hexagonal close-packed Ru | LDA | bulk modulus B: 373 GPa; vs observed: bulk modulus = 320.8 GPa (hcp)
Pt2SSe2Te [P3m1] | rVV10 | bulk modulus B: 48 GPa
orthorhombic Al2GaNiAg2Ti3 [Amm2] | PBEsol | bulk modulus B: 132 GPa
tetragonal Ir3CoNb4 [I4/mmm] | MACE-MPA-0 (machine-learned potential) | bulk modulus B: 231 GPa
tetragonal GaCa3N3 [P4/mmm] | HSEsol | bulk modulus B: 80 GPa
tetragonal AgRuTi4 [P4/mmm] | PBEsol | bulk modulus B: 147 GPa
Hf4ZnSnC2 [P-6m2] | SevenNet-l3i5 (machine-learned potential) | bulk modulus B: 132 GPa
monoclinic ZrLa2MgO6 [C2/m] | MACE-MPA-0 (machine-learned potential) | bulk modulus B: 127 GPa
orthorhombic Pt4Sc2YLaMg2 [C222] | PBEsol | bulk modulus B: 101 GPa
Y2IrAuC [P4/mmm] | HSE06 | bulk modulus B: 130 GPa
tetragonal Cs2SeI4 [I4/mmm] | HISS | bulk modulus B: 7 GPa
tetragonal HfLi4S4 [I-42m] | SevenNet-l3i5 (machine-learned potential) | bulk modulus B: 24 GPa